Calculated properties

r2SCAN ΔSCF on r2SCAN+rVV10 geometries run on α-cristobalite SiO2(101) surface with 4.9 single silanol groups per nm², C atom (in a molecule with no bond to the surface; bonded to 2 H, O and C; one of 3 alike) of intact adsorbed (3-aminopropyl)triethoxysilane, coverage 0.61 per nm² (remark: its lab check passed, but had no case like this) finished: C 1s core-level binding energy (CLBE, from the surface's pre-adsorption vacuum level, aligned to one measured peak) = 292.26 eV